Computed values

1. cleavage of the Si–Br bond in Si(SiH3)3–Br (a cluster model of halogen-etched silicon) by H3PO4 in aqueous solution, 3 further explicit waters, etchant at 1 mol/L, associative path: ωB97M-V/SMD//B3LYP-D4 (remark: this method missed its lab check; the change with temperature is unreliable) maximum Gibbs energy rise from the reactants or any minimum to a later transition state at 80 °C 35.9 kJ/mol, log10 of the per-bond transition state theory rate in s⁻¹ at 80 °C in 1 M etchant 7.6, maximum Gibbs energy rise from the reactants or any minimum to a later transition state at 160 °C 51.5 kJ/mol, log10 of the per-bond transition state theory rate in s⁻¹ at 160 °C in 1 M etchant 6.7
2. wz-AlN with a cation-site Fe concentration of 8.33%, stress-free, one quasi-random Al44Fe4N48 cell: r²SCAN (remark: the same calculation in r2SCAN+rVV10 missed its lab check) ε∞ (E ⊥ c) 4.55, ion-clamped dielectric constant parallel to c 4.77